Simulation summary

DFT-r2SCAN gives LaCoSb2(001) [P4/nmm] a surface energy of 0.87 J/m2.